Simulation summary

Formula  Case  Functional  Remark  ⟨d(O–Ta)⟩ for bonds to the surface [Å]  Bader charge of the largest adsorbed moiety of a molecule, averaged over the molecules [e]  Δμ per cell vs. the uninhibited surface (positive for positive end outward) [e Å]
amorphous Ta2O5 with 4.7 OH per nm²  full inhibitor layer of butylphosphonic acid (bound by BuPO3H2 + OH* → PC4H10O3* + H2O), 1.27 nm² cell, 4.7 molecules per nm²  r²SCAN+rVV10  one patch of a glass that a learned potential made; sensitive to the site; the slab has a lower form  2.09  -0.67  0.44